First-principles data

compound	space group	method	result
rhombohedral palladium bismuth arsenide (Pd2BiAs)	No. 166	r2SCAN	field gradient Vzz (Bi) 31.1 ×10²¹ V/m²; field gradient's asymmetry (Bi) 0.00; quadrupole coupling size (Bi) 318 MHz; highest NQR line (Bi) 53.0 MHz; field gradient Vzz (As) 10.4 ×10²¹ V/m²; field gradient's asymmetry (As) 0.00
tetragonal Ba3Lu2O5Se	No. 123	r2SCAN	field gradient Vzz (Lu) 34.7 ×10²¹ V/m²; field gradient's asymmetry (Lu) 0.00; quadrupole coupling size (Lu) 2932 MHz; highest NQR line (Lu) 628 MHz; field gradient Vzz (Se) 7.27 ×10²¹ V/m²; field gradient's asymmetry (Se) 0.00
monoclinic calcium tin molybdenum oxide (Ca2SnMoO6)	No. 14	r2SCAN	field gradient Vzz (Mo) -10.4 ×10²¹ V/m²; field gradient's asymmetry (Mo) 0.21; quadrupole coupling size (Mo) 5.53 MHz; highest NQR line (Mo) 1.64 MHz
orthorhombic sodium palladium hydride (NaPd3H2)	No. 65	r2SCAN	field gradient Vzz (Na) 1.58 ×10²¹ V/m²; field gradient's asymmetry (Na) 0.08; quadrupole coupling size (Na) 3.98 MHz; highest NQR line (Na) 1.99 MHz; field gradient Vzz (H) 0.18 ×10²¹ V/m²; field gradient's asymmetry (H) 0.11